{"compound": "AlBaH2", "space_group": "R-3m", "method": "DFT (r2SCAN)", "formation energy from the elements [eV/atom]": -0.49}
{"compound": "Mn2NaF6", "space_group": "Pmn21", "method": "DFT (r2SCAN)", "net magnetic moment μ [Bohr magnetons per atom]": 1.00}